GaN2Sb [P3m1] | GGA-PBEsol | atomic volume: 16 Å³ per atom